The tungsten interstitial in 3C-CSi was studied in hybrid DFT (HSE06) (remark: a lower state may be missing; this method missed its lab check on levels), where its 300 K emission peak width (FWHM) for capture of a CBM electron by the +2 charge state equals 0.41 eV. a free-standing (101) slab of tetragonal (P42/nmc) ZrO2 with 5 cation layers (Miller indices referred to a 3.6 × 3.6 × 5.2 Å cell, under -3% biaxial strain, clean surfaces) was studied in r²SCAN+rVV10 (remark: the same calculation in HSE06 missed its lab check; the k-mesh can miss a band edge), where its E_vac − E_VBM(bulk) averaged over both surfaces equals 7.86 eV. Within LAK, CSn3Zr5 in P6_3/mcm (cell and coordinates from the r²SCAN meta-GGA) is found to have a ρ₀λ product along a (constant mean free path approximation) of 31.7 ×10⁻¹⁶ Ω m², a ρ₀λ product along c (constant mean free path approximation) of 14.0 ×10⁻¹⁶ Ω m² and a resistivity scaling figure of merit ρλ (constant-λ approximation, from orientation-averaged σ) of 22.3 ×10⁻¹⁶ Ω m². gaseous HO2⁻ (singlet, anion of: hydroperoxyl radical) was studied in ωB97X-D3(BJ), where its R_O–H equals 0.961 Å, its oxygen–oxygen distance equals 1.487 Å and its H-O-O angle equals 100 degrees. Within CCSD(T)//ωB97X-D3(BJ), the gas-phase dissociative electron attachment e⁻ + Rh(CNMe) → Rh + CNMe⁻ (as loosely held pieces) (CNMe: methyl isocyanide) (remark: not checked against measurements; some of this molecule's thresholds have a large triples correction; a ground state's spin is unsure; an atom's spin-orbit lowering may be too small) is found to have a thermochemical threshold at 0 K of 2.31 eV. Within LAK on r²SCAN geometries, an O atom (bonded to 2 Ga and 1 Zn; 3.46 Å from the defect) at interstitial H (charge +1; as a hydroxyl; nearest metals Ga at 2.4 Å, Ga at 2.5 Å, Ga at 2.5 Å, Ga at 2.6 Å and Zn at 2.8 Å) in amorphous InGaZnO4 of low density (5.24 g/cm³) (remark: such values missed their lab check; a learned potential made the glass) is found to have a ¹⁷O quadrupole coupling constant (C_Q) of 5.22 MHz. Within RPBE + dilute-defect thermodynamics, a rhodium-on-silicon antisite in RhSi in Pnma (remark: not checked against measurements) is found to have an effective formation energy at 300 °C in the stoichiometric crystal of 3.01 eV, an apparent activation energy of defect formation at 300 °C for a 0.2 at.% Rh excess of 0.00 eV and an apparent activation energy of defect formation at 300 °C for a 0.2 at.% Si excess of 5.69 eV. An O atom (bonded to 2 In and 1 Ga at 1.83 to 2.14 Å) in a-InGaZnO (In:Ga:Zn = 2:2:1) (defect-free, melt-quenched sample 5) was studied in HSE06 on r²SCAN geometries (remark: such values missed their lab check; a learned potential made the glass; the sign means little, as η is near 1), where its ¹⁷O quadrupole coupling constant (C_Q) equals 5.54 MHz. Within transition-state theory on r²SCAN+rVV10, the reaction MoOF4 → MoOF3* + F* at a full inhibitor layer of (dimethylamino)trimethylsilane (bound by SiMe3(NMe2) → SiC5H14N* + ½ H2; 2.0 per nm²) on clean molybdenum (110) surface (A = 1.54 nm², P = 10 Pa) (remark: not checked against measurements; the inhibitors move aside, over an unknown barrier; with estimated vibrations) is found to have an Arrhenius parameter Ea for the rate constant from the adsorbed state at 400 °C of 0.19 eV, a log10 of the forward prefactor in s⁻¹ at 400 °C, with the adsorbed state as the initial state of 13.2, a log10 k_fwd (k_fwd in s⁻¹, adsorbed reactant) at 400 °C of 11.8, a log10(k_rev/s⁻¹) at 400 °C of 11.6 and a log10 of the site-normalized forward reaction rate in s⁻¹ at 400 °C, treating the reaction as irreversible of 4.2. Within PBEsol ΔSCF on r²SCAN+rVV10 geometries, a Cl atom (in Cl2W; bonded to W, and to Si of the surface) of reacted WCl5 (split into Cl2W (on Co and Si), 2 × Cl (on Si) and Cl (on Co and Si)) on bare CoSi2(111) slab whose topmost trilayer is Si–Co–Si (adsorbate coverage of 0.91 per nm²) (remark: not checked against measurements; other products may be lower) is found to have a Cl 2p3/2 BE shift (after adding the work function of the surface without adsorbates, reference: Cl attached to H in HCl vapor) of -3.51 eV. One Ne atom in amorphous Si36F8O68 representing fluorosilicate glass (SiOF) with 7 at.% F (bottleneck in one glass cell, ring composition 8 Si + 8 O, center-to-nearest-atom distance 1.78 Å in the unperturbed host, shortest contact r(Ne···F) = 2.37 Å) was studied in rev-vdW-DF2 on r²SCAN+rVV10 geometries (remark: not checked against measurements; the glass is a bond-switching model; the top is approximate, as no saddle converged), where its ETS − E_gas for permeation (TS: highest point of the easiest path through the glass, gas: free-gas reference state) equals 0.44 eV and its percolation barrier for diffusion through the glass, measured from the deepest site equals 0.55 eV. F interstitial in amorphous Ga-Zn-O (Ga:Zn = 5:1) (site where it relaxes to a fluoride ion in charge state -1, F coordinated to two Ga atoms at 1.96 and 2.06 Å, EF at the CBM, relative to ½F2) was studied in HISS (remark: a learned potential made the glass; not checked against measurements; one site in one model), where its defect formation energy, q = -1 equals -4.49 eV.